Computed values

r²SCAN predicts that AcNi2As2 in I4/mmm, no. 139 has a width of the hyperbolic range of photon energy of 0.00 eV, a chroma C* of 10, a lightness L* of 67, a redness a* of 7, a yellowness b* of 6 and a least plasma energy over polarisations of 4.32 eV.
r2SCAN+rVV10 gives Tl2MgF4 in I4/mmm a volume of 15.9 Å³ per atom.
r²SCAN predicts that FeGe in C2/m has a spin polarisation of the current of 40 %, a lowest plasma frequency of any direction of 3.10 eV, a highest plasma frequency of any direction of 5.77 eV, a resistivity times mean free path of 13.5 10⁻¹⁶ Ω m², a resistivity times mean free path, along the best axis of 8.6 10⁻¹⁶ Ω m² and a resistivity times mean free path, along the worst axis of 28.6 10⁻¹⁶ Ω m².
the Bethe-Salpeter equation (on r2SCAN's bands) gives C3SeCl in Pma2, no. 28 a binding energy of the lowest singlet exciton by the Bethe-Salpeter equation of 0.562 eV, a height of the first bright exciton above the lowest singlet of 0.000 meV and a height of the lowest singlet exciton above the lowest triplet of 619.3 meV.
r2SCAN+rVV10 predicts that Na2GeO3 in Ama2 has a density of 2.75 g/cm³ and a cohesive energy of 4.30 eV/atom. Measurements on Na2GeO3 (orthorhombic, Cmc21) find a density of 3.31 g/cm³.
r²SCAN gives ThMn2SiC in Cmcm, no. 63 a density of 8.08 g/cm³, an energy above competing phases of -83 meV/atom, a cohesive energy of 5.45 eV/atom and a states at Fermi level of 0.12 per eV per atom.
r²SCAN gives Li4BN2(N3) in C2/m a formation energy of -0.60 eV per atom.
r²SCAN gives Ra4Hg in I4/m, no. 87 a formation energy of -0.18 eV per atom.
r2SCAN+rVV10 gives KSeS in I-42d, no. 122 (temperature: 300) a lattice thermal conductivity in its best direction at 300 K by the Boltzmann equation in r2SCAN of 0.45 W/(m K), a mean lattice thermal conductivity with one isotope of each element at 300 K by the Boltzmann equation in r2SCAN of 0.42 W/(m K), a share of the heat-carrying phonons' scattering that is by four-phonon collisions at 300 K by the Boltzmann equation in r2SCAN of 20 % and a free path beyond which half of the heat is carried at 300 K by the Boltzmann equation in r2SCAN of 8.7 nm.
HSE gives CdSnAsP in I2_12_12_1, no. 24 a calculated band gap of 0.75 eV.
r2SCAN+rVV10 gives AuGaO3 in Pmma, no. 51 a lowest optical vibration at Γ of 49 cm⁻¹ and a highest vibration at Γ, with the longitudinal shift of 856 cm⁻¹.
r2SCAN+rVV10, for the best-conducting or the mean polarisation predicts that Li2BaBi2 in I4/mmm, no. 139 has an energy of the lowest plasmon for the best-conducting or the mean polarisation of 2.02 eV.
r2SCAN+rVV10 gives BaLaAgCl6 in P3, no. 143 a volume of 25.4 Å³ per atom.
GGA-PBEsol predicts that Pd2GaAl2 in P-3m1 (wavelength: 633, thickness: 10) has a yellowness b* of 8, a chroma C* of 9, a share of sunlight that a flat surface absorbs of 41 %, a transmittance of daylight through a film 10 nm thick of 30 %, a width of the hyperbolic range of photon energy of 0.00 eV and a contrast of the reflectance between polarisations at 633 nm of 9 points.
r2SCAN+rVV10 gives RbTh2PdAs3 in P-6m2, no. 187 (remark: without LO-TO splitting) a highest zone-center phonon of 209 cm⁻¹.
PBEsol, harmonic predicts that calcium nickel nitride in P4/mmm, no. 123 has a lowest optical phonon at Γ (negative if imaginary) by PBEsol of 168 cm⁻¹, a highest phonon at Γ without the LO shift by PBEsol of 890 cm⁻¹, a lowest phonon among the waves that double the cell (negative if imaginary) by PBEsol of 104 cm⁻¹, a most imaginary phonon (negative, or 0 if there is none) by PBEsol of 0 cm⁻¹, a top of the phonon spectrum by PBEsol of 911 cm⁻¹ and a mean phonon frequency by PBEsol of 317 cm⁻¹.